When L12 NbCo3(111) (space group Pm-3m) (6.2 Å film) is calculated with DFT (PBEsol), the work function Φ is 5.01 eV.
We ran r²SCAN+D3(BJ) on rhombohedral Mg3Cd5Se2Te6 (space group R3m) and found that its calculated max. energy gap near E_F is 1.139 eV and its calculated HOMO-LUMO energy gap ΔE_HL is 1.139 eV.